Simulation summary

[r²SCAN+rVV10] monoclinic Ru2OBr2Cl4 in Cm, No. 8: magnetic moment per atom = 0.0 μ_B/atom
[r²SCAN+U] CuZnV2O6 in Cc (remark: the magnetic order is undecided): magnetic moment per atom = 0.1 μ_B/atom
[r2SCAN] tetragonal SrAu5Al2As in I4mm, No. 107: magnetic moment per atom = 0.0 μ_B/atom
[r2SCAN] orthorhombic Y2Sn2Te in Amm2, No. 38: magnetic moment per atom = 0.0 μ_B/atom
[r2SCAN] Ca2NiPdNH in Pmmm (remark: the magnetic order is undecided): magnetic moment per atom = 0.1 μ_B/atom
[r2SCAN] MoNi4P in C2/m: magnetic moment per atom = 0.0 μ_B/atom
[r2SCAN] cubic Mg4Mn3Ga3 in Im-3, No. 204: magnetic moment per atom = 0.0 μ_B/atom
[r2SCAN] orthorhombic Ba2V2Se5 in Pnma, No. 62 (remark: the magnetic order is undecided): magnetic moment per atom = 0.0 μ_B/atom
[r2SCAN] BaLa3As3S in P63/mmc: magnetic moment per atom = 0.0 μ_B/atom
[r2SCAN] trigonal Sc2ZrO5 in P31m, No. 157: magnetic moment per atom = 0.0 μ_B/atom
[r2SCAN] CoSn2Si2 in C2/m: magnetic moment per atom = 0.0 μ_B/atom
[r²SCAN+U] tetragonal MgMnO2 in I-42d, No. 122: magnetic moment per atom = 0.0 μ_B/atom
[r2SCAN] Sc3AlCrN5 in P2/c: magnetic moment per atom = 0.0 μ_B/atom
[r²SCAN+U] triclinic Mn2ScWO6 in P1, No. 1: magnetic moment per atom = 0.0 μ_B/atom
[r²SCAN+rVV10] GeWO5 in P-1: magnetic moment per atom = 0.0 μ_B/atom
[r2SCAN] hexagonal Th2Mn3Co in P63/mmc, No. 194: magnetic moment per atom = 0.0 μ_B/atom
[r²SCAN+rVV10] K4Re2OCl10 in I4/mmm: magnetic moment per atom = 0.0 μ_B/atom
[r2SCAN] hexagonal NbCu2 in P6/mmm, No. 191: magnetic moment per atom = 0.0 μ_B/atom
[r²SCAN+rVV10] monoclinic Y2Pt2Te5 in P21/m, No. 11: magnetic moment per atom = 0.0 μ_B/atom
[r²SCAN+U] tetragonal MnTiO4 in I41md, No. 109: magnetic moment per atom = 0.0 μ_B/atom
[r2SCAN] rhombohedral CrB2 in R-3m, No. 166: magnetic moment per atom = 0.0 μ_B/atom
[r²SCAN+rVV10] Sc3TiMnP5 in R3m (remark: the magnetic order is undecided): magnetic moment per atom = 0.3 μ_B/atom
[r²SCAN+rVV10] tetragonal CrTeAt in I41md, No. 109: magnetic moment per atom = 1.0 μ_B/atom
[r2SCAN] rhombohedral ScNi4P2 in R-3m, No. 166: magnetic moment per atom = 0.0 μ_B/atom